Calculated properties

[r2SCAN] VRh2Ga in I4/mmm, (100) surface, 3.9 Å film: specific surface energy = 2.2 J/m2
[HSE06] ordered Mg0.2Zn0.8Rh(110) slab in P4/mmm, film thickness 8.5 Å: vacuum work function = 4.7 eV